Simulation summary

1. trigonal YInAlN3 (P3m1), ε_biax = -3% in the (0001) plane: PBEsol strain energy 30.29 meV/atom, mean biaxial stress (tension positive) -14.21 GPa